{"compound": "Ta2NbN3", "space_group": "P-6", "system": "+1.5% biaxial strain in the (0001) plane", "method": "r2SCAN meta-GGA", "density of states within about 0.2 eV of the Fermi level [states/eV per atom]": 0.099, "energy relative to the unstrained cell [meV/atom]": 10.01, "mean in-plane stress, positive in tension [GPa]": 9.485}
{"compound": "rhombohedral InAlO3", "space_group": "R3c", "system": "(0001) plane strained biaxially by -0.5%", "method": "DFT (PBEsol)", "hole mass (harmonic mean over directions) [m_e]": 2.504, "energy relative to the unstrained cell [meV/atom]": 0.740, "mean in-plane stress, positive in tension [GPa]": -2.352}
{"compound": "monoclinic C7H5N", "space_group": "Pc", "method": "DFT-LDA", "remark": "doubtful", "hole mass (harmonic mean over directions) [m_e]": 2.777}
{"compound": "orthorhombic BiN2F5", "space_group": "Immm", "system": "(100) plane strained biaxially by -1.5%", "method": "PBEsol0", "calculated smallest direct gap [eV]": 5.374}